Simulation summary

* RuCp2 adsorbed on fluorinated bixbyite In2O3(111), with 3.4 bridging F per nm², coverage 0.56 per nm², intact: r2SCAN+rVV10 (remark: not checked against measurements) ΔE_ads (negative means binding) -1.26 eV
* non-crystalline In–Ga–Zn oxide with [In]:[Ga]:[Zn] = 1:2:1, O atom (neighbours Ga at 2.00 Å (which has 5 O), Zn at 2.10 Å (5 O), In at 2.11 Å (5 O), In at 2.12 Å (5 O)), defect-free, quenched sample 2, 1 eV broadening, energy scale calibrated to ZnO's measured peak: r2SCAN with half a core hole (remark: not checked against measurements; a learned potential made the glass) O K-edge absorption cross section at the 1st of 3 peaks 0.66 Mb, O K-edge XAS peak cross-section (peak 2 of 3) 1.05 Mb, O K-edge XAS peak height (absolute cross section, 3rd of 3 peaks) 0.84 Mb